r²SCAN+D3(BJ) predicts that an isolated sheet of PSb (space group R3m) (layer count 5) has an average distance from each atom to its closest neighbor of 2.605 Å, a vertical distance between the top and bottom atoms of 15.47 Å and an average interlayer distance d of 3.532 Å.
HSE predicts that the neutral point defect Bi_In (site 2 of 2) in BiIn3Te4 (space group I4/mmm) (32-atom host supercell) has a density of states within about 0.4 eV of the Fermi energy of 0.401 states/eV per atom.